First-principles data

compound & case & theory & remark & bond dissociation energy at 0 K [eV] \\
\hline
the gas-phase dissociation Ru(chd)(CO)2 → Ru(CO)2 + chd & chd: 1,3-cyclohexadiene & r2SCAN-D4//ωB97X-D3(BJ) & not checked against measurements & 2.82 \\
gas-phase dissociation AlMe2(vinyl) → AlMe2 + C2H3 & - & B2GP-PLYP-D3(BJ)//ωB97X-D3(BJ) & not checked against measurements & 3.90 \\